DFT results

rhombohedral Co5In2Ni (No. 160), in the Co5Pd2Ni lattice; PBEsol; density of electronic states g(E) within roughly 0.2 eV on either side of the Fermi level: 0.962 states/eV per atom; DOS spin polarization near E_F: -57.61 %; largest single-site spin moment (m_max): 1.690 Bohr magnetons
tetragonal AsCu5Mn (No. 123), at p = 5 GPa; r2SCAN; unit-cell parameter a: 3.690 Å; unit-cell edge length c: 6.765 Å; crystallographic density D_x: 8.068 g cm⁻³; nearest-neighbor distance averaged over all atoms: 2.473 Å; smallest first-neighbour distance of arsenic: 2.432 Å; largest As–ligand distance in the first coordination shell: 2.432 Å